First-principles data

## ordered In<sub>0.5</sub>Ga<sub>0.5</sub>Se<sub>0.875</sub>Te<sub>0.125</sub> [P1]
rVV10 results
length of lattice vector a: 4.025 angstrom
unit-cell edge length b: 6.977 angstrom
cell parameter along the c axis: 16.98 angstrom

## Al8C3N4 [R-3m], Br substituting for C (4-fold site), 1 in 9
DFT-r2SCAN results
length of lattice vector a: 3.245 angstrom
cell parameter along the c axis: 55.89 angstrom
average of the 4 shortest interatomic distances from the doping site: 2.474 angstrom
ΔV/V (per-atom volumes): 2.986 %